At the r2SCAN level, CaTiN2 in Pmmn shows a ΔE(VB1–VB2) of 0.03 eV.

At the r2SCAN+rVV10 level, LaYTe2 in R3m shows an occupied Te 5s band center relative to the Fermi level of -12.46 eV, a Te 5p orbital occupancy per atom of 4.4 and an occupied Te 5p band center relative to the Fermi level of -4.18 eV.